Calculated properties

At the PET-OMAD-S (machine-learned potential) level, Hf6W6BiSb3 [R3] shows a shear modulus (Hill average) of 74.72 GPa, a Young's modulus (Hill average) of 195.8 GPa, a highest zone-centre vibration of the computed cell of 213.5 cm⁻¹ and an energy of mixing from Hf3W3Sb2 and Hf3W3Bi2 in the R32 structure of -0.798 meV/atom.
According to PET-MAD-S 1.6 (machine-learned potential), HfSc3N4 [Pm-3m] has a shear modulus (Hill average) of 180.7 GPa, a Young's modulus (Hill average) of 427.0 GPa, a highest zone-centre vibration of the computed cell of 504.6 cm⁻¹, an energy of mixing from HfN and ScN in the Fm-3m structure of -59.59 meV/atom, a Poisson's ratio (Hill average) of 0.181 and a longitudinal speed of sound in a polycrystal of 8.281 km/s.
At the PET-OMat-S+D3(BJ) (machine-learned potential) level, YScIn2N4 [Pmm2] shows a shear modulus (Hill average) of 96.80 GPa, a Young's modulus (Hill average) of 244.1 GPa, a Poisson's ratio (Hill average) of 0.261, a longitudinal speed of sound in a polycrystal of 6.625 km/s, a transverse speed of sound in a polycrystal of 3.767 km/s and an elastic Debye temperature of 533.4 K.
According to PBE, ClF3Na4 [Pm-3m] has a shear modulus (Hill average) of 22.29 GPa, a Young's modulus (Hill average) of 55.27 GPa, a Poisson's ratio (Hill average) of 0.240, a longitudinal speed of sound in a polycrystal of 5.231 km/s, a transverse speed of sound in a polycrystal of 3.059 km/s and an elastic Debye temperature of 400.2 K.
At the MACE-MPA-0 (machine-learned potential) level, BPS3O [P1] shows a shear modulus (Hill average) of 28.81 GPa, a Young's modulus (Hill average) of 69.91 GPa, a highest zone-centre vibration of the computed cell of 845.3 cm⁻¹, an energy of mixing from BPO4 and BPS4 in the I-4 structure of 119.4 meV/atom, a Poisson's ratio (Hill average) of 0.213 and a longitudinal speed of sound in a polycrystal of 5.706 km/s.
At the MACE-MPA-0 (machine-learned potential) level, Ge4NiPd6PtSi4 [Cm] shows a shear modulus (Hill average) of 50.96 GPa, a Young's modulus (Hill average) of 135.2 GPa, a highest zone-centre vibration of the computed cell of 326.3 cm⁻¹, an energy of mixing from Pd3NiGe2Si2 and Pd3PtGe2Si2 in the Pm structure of -0.030 meV/atom, a Poisson's ratio (Hill average) of 0.327 and a longitudinal speed of sound in a polycrystal of 4.747 km/s.
At the SevenNet-l3i5 (machine-learned potential) level, Ba2Bi2O2Se3 [C2/m] shows a shear modulus (Hill average) of 15.82 GPa, a Young's modulus (Hill average) of 40.06 GPa, a Poisson's ratio (Hill average) of 0.267, a longitudinal speed of sound in a polycrystal of 2.776 km/s, a transverse speed of sound in a polycrystal of 1.566 km/s and an elastic Debye temperature of 171.8 K.
According to PET-OMat-S (machine-learned potential), Ge6PbSi4Sn [C2] has a shear modulus (Hill average) of 35.58 GPa, a Young's modulus (Hill average) of 88.36 GPa, a highest zone-centre vibration of the computed cell of 427.3 cm⁻¹ and an energy of mixing from SnSi2Ge3 and PbSi2Ge3 in the Imm2 structure of 1.583 meV/atom.
At the r2SCAN level, BrClF2Rb4 [P4/m] shows a shear modulus (Hill average) of 9.24 GPa, a Young's modulus (Hill average) of 23.47 GPa and a highest zone-centre vibration of the computed cell of 229.2 cm⁻¹.
At the MACE-MPA-0 (machine-learned potential) level, Al2AsGaP2 [Cm] shows a shear modulus (Hill average) of 41.52 GPa, a Young's modulus (Hill average) of 107.6 GPa, a Poisson's ratio (Hill average) of 0.295, a Vickers hardness (empirical estimate) of 6.269 GPa, a longitudinal speed of sound in a polycrystal of 6.541 km/s and a transverse speed of sound in a polycrystal of 3.525 km/s.
At the SevenNet-l3i5 (machine-learned potential) level, GeN4O2Si2Ti [P1] shows a shear modulus (Hill average) of 55.47 GPa, a Young's modulus (Hill average) of 138.8 GPa, a highest zone-centre vibration of the computed cell of 941.6 cm⁻¹, an energy of mixing from GeSiN2O and TiSiN2O in the P21 structure of 13.02 meV/atom, a Poisson's ratio (Hill average) of 0.252 and a longitudinal speed of sound in a polycrystal of 7.230 km/s.
At the GFN1-xTB (tight binding) level, AlInP2 [P-4m2] shows a shear modulus (Hill average) of 28.43 GPa, a Young's modulus (Hill average) of 75.07 GPa, an energy of mixing from AlP and InP in the F-43m structure of -193.2 meV/atom, a Poisson's ratio (Hill average) of 0.320, a longitudinal speed of sound in a polycrystal of 5.496 km/s and a transverse speed of sound in a polycrystal of 2.826 km/s.
At the PET-MAD-S 1.6 (machine-learned potential) level, Be4SSe3Te6Zn6 [Pm] shows a shear modulus (Hill average) of 27.23 GPa, a Young's modulus (Hill average) of 70.13 GPa, a highest zone-centre vibration of the computed cell of 550.6 cm⁻¹, a Poisson's ratio (Hill average) of 0.288, a longitudinal speed of sound in a polycrystal of 4.209 km/s and a transverse speed of sound in a polycrystal of 2.298 km/s.
According to MACE-MPA-0 (machine-learned potential), Co2IrNi4PtSi8 [Cm] has a shear modulus (Hill average) of 80.20 GPa, a Young's modulus (Hill average) of 208.5 GPa, a highest zone-centre vibration of the computed cell of 395.0 cm⁻¹ and an energy of mixing from IrCoNi2Si4 and PtCoNi2Si4 in the Pm structure of -0.435 meV/atom.
At the PET-OMat-S+D3(BJ) (machine-learned potential) level, GaInN3Sc [P21] shows a shear modulus (Hill average) of 57.00 GPa, a Young's modulus (Hill average) of 151.2 GPa, a highest zone-centre vibration of the computed cell of 619.5 cm⁻¹, a Poisson's ratio (Hill average) of 0.326, a longitudinal speed of sound in a polycrystal of 6.357 km/s and a transverse speed of sound in a polycrystal of 3.227 km/s.
According to r2SCAN, cubic perovskite O3SnSr has a shear modulus (Hill average) of 101.8 GPa, a Young's modulus (Hill average) of 253.8 GPa, an elastic constant C11 of 324.4 GPa, an elastic constant C12 of 87.60 GPa, an elastic constant C44 of 92.09 GPa and a Poisson's ratio (Hill average) of 0.246.